AgNiF4 in P21/c by r2SCAN+U => formation energy from the elements -1.80 eV/atom
Cu6Mg6La in Immm by DFT-r2SCAN => absorption cross section per unit volume of a small sphere in water from 400 to 700 nm 24 μm²/μm³, absorption cross section per unit volume of a small sphere in water from 700 to 1350 nm 2.7 μm²/μm³
AuPd5Zr6 in C2/m by DFT-r2SCAN => average QTAIM atomic volume of Zr 14.8 Å^3, average QTAIM atomic volume of Pd 21.7 Å^3, average QTAIM atomic volume of Au 24.1 Å^3
Zr3Ac2K2O10 in I4/mmm by DFT-r2SCAN => m_e* (∥ ab) 0.39 mₑ
PbBiO2(NO3) in Cm by r2SCAN+rVV10 => band gap pressure coefficient -109 meV/GPa, calculated V(dE_g/dV) 5.77 eV, calculated rate of change of the minimum vertical gap with the natural logarithm of volume 5.77 eV, bulk modulus 52.9 GPa
Li6H4O in Cmcm by r2SCAN shifted to the HSE06 gap => energy at which direct absorption first reaches 1 per micrometre 5.11 eV, calculated absorption threshold measured from the band-gap energy 0.31 eV, energy at which direct absorption first reaches 10 per micrometre 5.27 eV, linear absorption coefficient (direct transitions, 589 nm) 0.00 per μm, ideal solar conversion efficiency of a 0.5 micron thick PV cell without phonon-assisted absorption 0.0 %
V2Rh3Pd in Cmmm by DFT-r2SCAN => absorption cross section per unit volume of a small sphere in water from 400 to 700 nm 7.3 μm²/μm³, absorption cross section per unit volume of a small sphere in water from 700 to 1350 nm 2.3 μm²/μm³
Al4GaCu3La2 in P-4m2 by DFT-r2SCAN => V/N 19.0 A^3/atom